Ru2Si in Pnma, vacant silicon site (Va_Si) by r2SCAN + dilute-defect thermodynamics (remark: not checked against measurements) → effective energy of formation of the defect at low temperature, stoichiometric crystal 2.82 eV
Al3Ta in I4/mmm, interstitial Al, D022 structure by PBEsol + dilute-defect thermodynamics (remark: not checked against measurements; a host atom left its site as it relaxed; may not be converged with the cell's size) → effective energy of formation of the defect at low temperature, stoichiometric crystal 4.06 eV
RhSi in Pnma, antisite silicon on the rhodium sublattice (Si_Rh) by r2SCAN + dilute-defect thermodynamics (remark: not checked against measurements) → effective energy of formation of the defect at low temperature, stoichiometric crystal 2.91 eV
Al6Re in Cmcm, interstitial rhenium (Re_i) by r2SCAN + dilute-defect thermodynamics (remark: not checked against measurements; a host atom left its site as it relaxed; may depend on the cell's size) → effective energy of formation of the defect at low temperature, stoichiometric crystal 2.70 eV
Ni3Si in Pm-3m, interstitial silicon (Si_i), displacing one Ni atom from its lattice site by PBEsol + dilute-defect thermodynamics (remark: not checked against measurements; may not be converged with the cell's size) → effective energy of formation of the defect at low temperature, stoichiometric crystal 4.52 eV
ZrAl in Cmcm, antisite zirconium on the aluminum sublattice (Zr_Al) by RPBE + dilute-defect thermodynamics (remark: not checked against measurements) → effective energy of formation of the defect at low temperature, stoichiometric crystal 1.18 eV
IrAl in Pm-3m, interstitial aluminum (Al_i) by PBEsol + dilute-defect thermodynamics (remark: not checked against measurements; a host atom left its site as it relaxed; may not be converged with the cell's size; defects are too plentiful for the dilute model) → effective energy of formation of the defect at low temperature, stoichiometric crystal 8.99 eV
PtAl2 in Fm-3m, interstitial aluminum (Al_i) by r2SCAN + dilute-defect thermodynamics (remark: not checked against measurements) → effective energy of formation of the defect at low temperature, stoichiometric crystal 0.55 eV
Al3Ti in I4/mmm, vacant titanium site (Va_Ti), D0_22 structure by RPBE + dilute-defect thermodynamics (remark: not checked against measurements) → effective energy of formation of the defect at low temperature, stoichiometric crystal 1.27 eV
YSi in Cmcm, Y on Si's site by r2SCAN + dilute-defect thermodynamics (remark: not checked against measurements) → effective energy of formation of the defect at low temperature, stoichiometric crystal 4.79 eV
HfSi in Pnma, antisite silicon on the hafnium sublattice (Si_Hf) by r2SCAN + dilute-defect thermodynamics (remark: not checked against measurements) → effective energy of formation of the defect at low temperature, stoichiometric crystal 3.43 eV
HfSi2 in Cmcm, substitutional Hf (Hf_Si) in the off-centre configuration, Si site, Wyckoff 4c, nearest neighbor Si, dNN = 2.39 Å by r2SCAN + dilute-defect thermodynamics (remark: not checked against measurements) → effective energy of formation of the defect at low temperature, stoichiometric crystal 3.48 eV
PdSi in Pnma, antisite silicon on the palladium sublattice (Si_Pd) by PBEsol + dilute-defect thermodynamics (remark: not checked against measurements) → effective energy of formation of the defect at low temperature, stoichiometric crystal 1.60 eV
Re2Al in I4/mmm, antisite rhenium on the aluminum sublattice (Re_Al) by r2SCAN + dilute-defect thermodynamics (remark: not checked against measurements) → effective energy of formation of the defect at low temperature, stoichiometric crystal 1.37 eV
Rh2Si in Pnma, antisite silicon on the rhodium sublattice (Si_Rh), Wyckoff 4c site of Rh, shortest interatomic distance 2.39 Å (to Si) by r2SCAN + dilute-defect thermodynamics (remark: not checked against measurements) → effective energy of formation of the defect at low temperature, stoichiometric crystal 2.77 eV
Hf2Si in I4/mcm, vacant silicon site (Va_Si) by RPBE + dilute-defect thermodynamics (remark: not checked against measurements) → effective energy of formation of the defect at low temperature, stoichiometric crystal 2.45 eV
Mo5Si3 in I4/mcm, vacant silicon site (Va_Si), the 8h Si site by RPBE + dilute-defect thermodynamics (remark: not checked against measurements) → effective energy of formation of the defect at low temperature, stoichiometric crystal 2.00 eV
Al5Mo in R-3c, interstitial Al by RPBE + dilute-defect thermodynamics (remark: not checked against measurements; a host atom left its site as it relaxed; may depend on the cell's size) → effective energy of formation of the defect at low temperature, stoichiometric crystal 4.31 eV
OsSi in Pm-3m, antisite silicon on the osmium sublattice (Si_Os) by RPBE + dilute-defect thermodynamics (remark: not checked against measurements) → effective energy of formation of the defect at low temperature, stoichiometric crystal 2.63 eV
NiSi2 in Fm-3m, vacant nickel site (Va_Ni) by RPBE + dilute-defect thermodynamics (remark: not checked against measurements; the real crystal may never be dilute in its defects) → effective energy of formation of the defect at low temperature, stoichiometric crystal 0.69 eV
Ru2Al3 in I4/mmm, vacant aluminum site (Va_Al), 2a sublattice of Al by RPBE + dilute-defect thermodynamics (remark: not checked against measurements) → effective energy of formation of the defect at low temperature, stoichiometric crystal 3.32 eV
Mo3Al in Pm-3n, interstitial molybdenum (Mo_i) by PBEsol + dilute-defect thermodynamics (remark: not checked against measurements; may not be converged with the cell's size) → effective energy of formation of the defect at low temperature, stoichiometric crystal 7.82 eV
ZrSi2 in Cmcm, interstitial Si by PBEsol + dilute-defect thermodynamics (remark: not checked against measurements) → effective energy of formation of the defect at low temperature, stoichiometric crystal 2.97 eV
VSi2 in P6222, vacant silicon site (Va_Si) by r2SCAN + dilute-defect thermodynamics (remark: not checked against measurements) → effective energy of formation of the defect at low temperature, stoichiometric crystal 2.21 eV
Al3V in I4/mmm, Al vacancy, the 2b Al site, D022 structure by r2SCAN + dilute-defect thermodynamics (remark: not checked against measurements; its electronic state is unsure) → effective energy of formation of the defect at low temperature, stoichiometric crystal 1.93 eV
Al5W in P6322, interstitial tungsten (W_i) by r2SCAN + dilute-defect thermodynamics (remark: not checked against measurements; a host atom left its site as it relaxed; may depend on the cell's size) → effective energy of formation of the defect at low temperature, stoichiometric crystal 6.20 eV
CaSi in Cmcm, vacant silicon site (Va_Si) by r2SCAN + dilute-defect thermodynamics (remark: not checked against measurements) → effective energy of formation of the defect at low temperature, stoichiometric crystal 1.42 eV
NiSi in Pnma, antisite nickel on the silicon sublattice (Ni_Si) by RPBE + dilute-defect thermodynamics (remark: not checked against measurements) → effective energy of formation of the defect at low temperature, stoichiometric crystal 1.54 eV
TiSi2 in Cmcm, antisite titanium on the silicon sublattice (Ti_Si), Si site, Wyckoff 4c, nearest neighbor Si, dNN = 2.51 Å by r2SCAN + dilute-defect thermodynamics (remark: not checked against measurements) → effective energy of formation of the defect at low temperature, stoichiometric crystal 3.16 eV
Al3Zr in I4/mmm, antisite aluminum on the zirconium sublattice (Al_Zr), Al3Zr-type structure by RPBE + dilute-defect thermodynamics (remark: not checked against measurements) → effective energy of formation of the defect at low temperature, stoichiometric crystal 1.84 eV
CuAl in C2/m, vacant copper site (Va_Cu), 2a sublattice of Cu, cell setting with β = 125° by RPBE + dilute-defect thermodynamics (remark: not checked against measurements) → effective energy of formation of the defect at low temperature, stoichiometric crystal 0.63 eV
Al3Ni in Pnma, Al vacancy, the 4c Al site by PBEsol + dilute-defect thermodynamics (remark: not checked against measurements) → effective energy of formation of the defect at low temperature, stoichiometric crystal 1.59 eV